Computed values

## low-density a-InGaZnO4 model with ρ = 4.75 g·cm⁻³, O atom (of a hydroxyl; neighbours Zn at 1.90 Å (which has 4 O), In at 2.12 Å (5 O); H at 0.992 Å; 0.99 Å from the defect) at interstitial H (charge -1; as a hydroxyl; nearest metals Zn at 2.5 Å, In at 2.7 Å, In at 2.7 Å, Ga at 2.9 Å and Ga at 3.6 Å)
r2SCAN results
remark: such values missed their lab check; a learned potential made the glass; it may ionize in a larger cell; metals trap two of the electrons, and in HSE06 such forms are almost never as stable as charge +1
electric quadrupole coupling constant C_Q of the O-17 nucleus: 6.42 MHz
EFG asymmetry parameter η: 0.67